DFT results

According to GGA-PBE, the (110) surface of Mg2O4SnZn in I4mm, tetragonal (10.9 Å thick film) has a conduction band minimum below the vacuum level of 2.59 eV.
According to HSE06@PBE, a sheet of 3R-WS2 in R3m (2 layers) (remark: doubtful) has a conduction band minimum below the vacuum level of 3.52 eV.
At the GGA-PBE level, the (100) surface of LaSbTe in P4/nmm, tetragonal (8.8 Å thick film) shows a conduction band minimum below the vacuum level of 4.24 eV.
According to GGA-PBEsol, the (010) surface of RbAgHfTe3 in P21/m (4.2 Å film) has a conduction band minimum below the vacuum level of 3.81 eV.